Computed values

Crystal; Symmetry; Theory; Result
Fe5Ni6Zn; Immm; r2SCAN; "logarithmic volume derivative of the magnetic moment 0.57; bulk modulus (K) 184 GPa"
Sr₄PtAu₃; Pmm2, #25; r2SCAN; "interband ε2 at 0.5 eV 21; interband ε2 at 0.75 eV 14; interband ε2 at 1 eV 18; interband ε2 at 1.25 eV 14; interband ε2 at 1.5 eV 11; interband ε2 at 2 eV 8.8"
BaAu₂F₁₂; P1, #1; r²SCAN+rVV10; average volume per atom 14.9 A^3/atom
Pd₂AuZn₄; I4/mmm, #139; r2SCAN; "interband ε2 at 0.5 eV 123; interband ε2 at 0.75 eV 61; interband ε2 at 1 eV 36; interband ε2 at 1.25 eV 21; interband ε2 at 1.5 eV 17; interband ε2 at 2 eV 7.0"
Li₃PaHf₂Se₆; C2/m, #12; r2SCAN; density of states at the Fermi level with spin-orbit coupling 0.34 per eV per atom
Aurivillius-phase SrBi₂Ta₂O₉; Cmc2₁, #36; r2SCAN; "elastic tensor component C44 83.4 GPa; elastic tensor component C55 60.2 GPa; elastic tensor component C66 62.8 GPa"
HfCu₂Ag; Fm3̄m, #225; r2SCAN; "Hf 5d orbital occupancy per atom 3.4; EF-referenced center of mass of the occupied Hf 5d partial DOS -2.35 eV; Cu 3d orbital occupancy per atom 9.7; EF-referenced center of mass of the occupied Cu 3d partial DOS -3.21 eV; Ag 4d orbital occupancy per atom 9.7; EF-referenced center of mass of the occupied Ag 4d partial DOS -5.20 eV"
Na₂Ba₂BiSb; P6̄m2, #187; r²SCAN+rVV10; average electron effective mass 0.33 m0